Calculated properties

compound, space group, case, method, remark, result, experiment
ReMoO₆, -, free-standing 2D crystal, DFT-PBE, -, electronic density of states near the Fermi level (within about 0.2 eV) 0.220 states/eV per atom, -
Mn₂Pt₂SnSb, "R3m, rhombohedral", -, DFT-PBE, -, E_form -0.4 eV atom⁻¹, -
InGa₄P₅, "Imm2, orthorhombic", -, DFT-PBE, -, E_form -0.4 eV atom⁻¹, -
Ge2C3, R-3m, at 3 GPa, rVV10, -, lattice parameter along the a axis 2.885 Å; cell parameter along the c axis 46.86 Å; volumetric mass density 5.349 g/cc; mean nearest-neighbor separation 1.784 Å; min. Ge–1NN distance 1.923 Å; longest Ge–X distance (X = first-shell neighbor) 2.537 Å, -
stannite Cu₂MnSnS₄, "I-42m, tetragonal", (001) in-plane biaxial strain of -0.75%, DFT-PBEsol, -, relative change in the (001) interplanar spacing 1.019 %, -
ZrSSe, "P6₃mc, hexagonal", -, r²SCAN+D3(BJ), -, volumetric mass density 4.588 g/cc; mean nearest-neighbor separation 2.604 Å; lattice parameter along the a axis 3.728 Å; cell parameter along the c axis 12.16 Å; average distance from the Zr site to its 6 nearest neighbors 2.626 Å, -
MnFe₃, "Pmm2, orthorhombic", (010) in-plane biaxial strain of +1.6%, PET-OMat-S (machine-learned potential), -, strain energy 7.170 meV per atom; average in-plane stress (tensile positive) 5.962 GPa, -
GaSb, -, -, PBE+D3(BJ), -, "hardness (Vickers, empirical estimate) 4.590 GPa; polycrystalline longitudinal sound velocity 4.071 km/s; v_t (polycrystal) 2.346 km/s; Θ_D (elastic) 253.1 K", "microindentation hardness 4.48 GPa, longitudinal speed of sound 4.3 km/s, transverse speed of sound 2.52 km/s, Debye temperature 265 K"
LaAgTi2O6, P4/mmm, -, DFT-r2SCAN, doubtful, directional harmonic mean hole mass ⟨1/m_h*⟩⁻¹ 1.506 m_e, -
FeRu, "Pm-3m, cubic", -, MACE-MPA-0 (machine-learned potential), -, G_H 93.94 GPa; E_VRH 245.4 GPa; elastic stiffness c11 259.9 GPa; elastic stiffness c12 186.5 GPa; elastic stiffness c44 172.7 GPa; Hill-averaged Poisson ratio 0.306, -
Sr₂PbTiO₆, "P4mm, tetragonal", -, DFT-PBE, -, electron band mass 0.32 m_e, -
LaGaPb, "P6₃/mmc, hexagonal", -, MACE-MPA-0 (machine-learned potential), -, elastic stiffness c44 25.67 GPa; Hill-averaged Poisson ratio 0.370; polycrystalline longitudinal sound velocity 2.963 km/s; v_t (polycrystal) 1.346 km/s; Θ_D (elastic) 147.7 K, -
Pb2ZrTiO6, R3m, -, DFT-r2SCAN, -, electron band mass 1.34 m_e, -
Sc₂InGa₃N₆, "Pm, monoclinic", (010) in-plane biaxial strain of -0.75%, DFT-PBEsol, -, electron band mass 0.22 m_e, -
CuAu-ordered Ga₂PAs, -, -, DFT-r2SCAN, -, calculated min. direct gap 1.568 eV, "GaP0.5As0.5 (alloy, F-43m): smallest direct gap 2.04 eV (polycrystal, 1e+17 carriers per cm³, 300 K, electroreflectance)"
HfCrN₂, "P-6m2, hexagonal", -, DFT-PBEsol, -, softest optical mode frequency at q = 0 (negative if unstable) 184.7 1/cm, -